Computed values

wurtzite SiC, biaxial ε∥ = +1%, (101̄0) plane by GGA-PBEsol → unit cell dimension c 5.098 Å, mass density 3.166 g/cm^3, ⟨dNN⟩ 1.887 Å, shortest bond length from Si to its first coordination sphere 1.887 Å, longest center-to-vertex distance in the Si coordination polyhedron 1.913 Å, ε⊥ (normal to the (101̄0) plane) -0.317 % [measured: unstrained SiC (2H wurtzite, P63mc): density 3.2 g/cm³ (single crystal, X-ray density, X-ray diffraction); unstrained SiC (α, wurtzite, P63mc): a = 3.081, c = 5.039 Å]